DFT results

rev-vdW-DF2 gives Mo1 S4 W1 (space group P6̄m2) a mass density of 6.304 g/cm³, a ⟨d_NN⟩ of 2.413 Å, an a-axis lattice constant of 3.169 Å, a c-axis lattice parameter of 12.36 Å and an average nearest-neighbor distance at the 3-coordinate S site of 2.413 Å.
PBE0@PBE predicts that a sheet of AuHO2 (-1.5% uniaxial strain along a shortest lattice vector) has a computed E_g (direct) of 4.490 eV.